{"formula": "MnPtCoNi5", "sg": "P4/mmm", "xc": "PBEsol+DMFT", "long-time d-shell moment in the paramagnet (maximum over sites) [μB]": 3.550, "largest instantaneous d-shell moment m_inst [μB]": 3.708}
{"formula": "MgCuNiAl", "sg": "F-43m", "case": "with the lattice vectors of MgPtNiAl", "xc": "PBEsol+DMFT", "long-time d-shell moment in the paramagnet (maximum over sites) [μB]": 0.054, "largest instantaneous d-shell moment m_inst [μB]": 0.903, "quasiparticle mass enhancement 1/Z": 1.140}
{"formula": "CaMgVI6", "sg": "P312", "case": "-1% biaxial strain in the (0001) plane", "xc": "PBEsol+DMFT", "long-time d-shell moment in the paramagnet (maximum over sites) [μB]": 3.013, "largest instantaneous d-shell moment m_inst [μB]": 3.100}
{"formula": "Mn3Pt2", "sg": "P4/mmm", "case": "-1% uniaxial strain along [100]", "xc": "PBEsol+DMFT", "remark": "not the ground state", "long-time d-shell moment in the paramagnet (maximum over sites) [μB]": 3.840, "largest instantaneous d-shell moment m_inst [μB]": 3.957}
{"formula": "CrCo2", "sg": "C2/m", "case": "with the lattice vectors of CrRh2", "xc": "PBEsol+DMFT", "long-time d-shell moment in the paramagnet (maximum over sites) [μB]": 2.286, "largest instantaneous d-shell moment m_inst [μB]": 3.078, "quasiparticle mass enhancement 1/Z": 3.221}
{"formula": "WTiS3Te", "sg": "P3m1", "xc": "PBEsol+DMFT", "long-time d-shell moment in the paramagnet (maximum over sites) [μB]": 0.133, "largest instantaneous d-shell moment m_inst [μB]": 1.462, "quasiparticle mass enhancement 1/Z": 1.109}
{"formula": "MnPtO4", "sg": "P-1", "xc": "PBEsol+DMFT", "long-time d-shell moment in the paramagnet (maximum over sites) [μB]": 2.992, "largest instantaneous d-shell moment m_inst [μB]": 3.183}
{"formula": "Co2AgGa2", "sg": "P-3m1", "xc": "PBEsol+DMFT", "long-time d-shell moment in the paramagnet (maximum over sites) [μB]": 0.424, "largest instantaneous d-shell moment m_inst [μB]": 1.460, "quasiparticle mass enhancement 1/Z": 1.709}
{"formula": "β-Nb2N", "sg": "P-31m", "xc": "PBEsol+DMFT", "long-time d-shell moment in the paramagnet (maximum over sites) [μB]": 0.022, "largest instantaneous d-shell moment m_inst [μB]": 1.676, "quasiparticle mass enhancement 1/Z": 1.096}
{"formula": "Ti3RhCo2", "sg": "P4/mmm", "xc": "PBEsol+DMFT", "long-time d-shell moment in the paramagnet (maximum over sites) [μB]": 0.454, "largest instantaneous d-shell moment m_inst [μB]": 1.624, "quasiparticle mass enhancement 1/Z": 1.497}
{"formula": "Ca4Ni", "sg": "Pm-3m", "xc": "PBEsol+DMFT", "long-time d-shell moment in the paramagnet (maximum over sites) [μB]": 0.013, "largest instantaneous d-shell moment m_inst [μB]": 0.774, "quasiparticle mass enhancement 1/Z": 1.011}
{"formula": "YRu2P2", "sg": "I4/mmm", "xc": "PBEsol+DMFT", "long-time d-shell moment in the paramagnet (maximum over sites) [μB]": 0.000, "largest instantaneous d-shell moment m_inst [μB]": 1.441, "quasiparticle mass enhancement 1/Z": 1.071}
{"formula": "SrRuO3", "sg": "I4/mcm", "case": "+2% uniaxial strain along [001], other dimensions held", "xc": "PBEsol+DMFT", "long-time d-shell moment in the paramagnet (maximum over sites) [μB]": 1.229, "largest instantaneous d-shell moment m_inst [μB]": 1.861, "quasiparticle mass enhancement 1/Z": 2.651}
{"formula": "Sc2RuIr", "sg": "Fm-3m", "case": "on the lattice of Sc2RuCo", "xc": "PBEsol+DMFT", "long-time d-shell moment in the paramagnet (maximum over sites) [μB]": 0.064, "largest instantaneous d-shell moment m_inst [μB]": 1.411, "quasiparticle mass enhancement 1/Z": 1.033}
{"formula": "Y3Fe2Zn", "sg": "P4/mmm", "xc": "PBEsol+DMFT", "long-time d-shell moment in the paramagnet (maximum over sites) [μB]": 1.276, "largest instantaneous d-shell moment m_inst [μB]": 2.068, "quasiparticle mass enhancement 1/Z": 2.256}
{"formula": "TiN", "sg": "P-6m2", "case": "with the lattice vectors of MoN", "xc": "PBEsol+DMFT", "long-time d-shell moment in the paramagnet (maximum over sites) [μB]": 0.240, "largest instantaneous d-shell moment m_inst [μB]": 1.435, "quasiparticle mass enhancement 1/Z": 1.305}